First-principles data

Crystal	Case	Method	Remark	Reaction energy E_rxn, non-interacting separate adsorbates [eV]
reaction Ni(dmap)2* → Ni(CH3N(CH3)CH2C(CH3)O)(dmap)* + H* on Ni/Si-terminated NiSi(010) (axes b < a < c)	dmap: 1-dimethylamino-2-propoxide	r²SCAN+rVV10//rev-vdW-DF2	this method puts whole depositions too far uphill	-0.38
Ni(CH₂CHCH₂)₂* → Ni(CH₂CHCH₂)* + CH₂CHCH₂* on Ni-precovered, Si-terminated NiSi₂(111) (15.6 Ni/nm²)	surface cell area 1.15 nm²	r²SCAN+rVV10//rev-vdW-DF2	this method puts whole depositions too far uphill; an adsorbed state may be short-lived	-0.11
decomposition of adsorbed Al(CH₃)₂ClF to adsorbed Al(CH₃)ClF and adsorbed CH₃ on Al/Ru-terminated RuAl(110)	-	RPBE//rev-vdW-DF2	this method puts whole depositions too far uphill; an adsorbate has partly split	-0.70
decomposition of Al(CH₃)₂* to Al(CH₃)* + CH₃* on the (110) face of CoAl terminated by both aluminum and cobalt and carrying 14.3 Al adatoms per square nanometer	surface cell area 0.91 nm²	RPBE//rev-vdW-DF2	this method puts whole depositions too far uphill; an adsorbed state may be short-lived	-1.33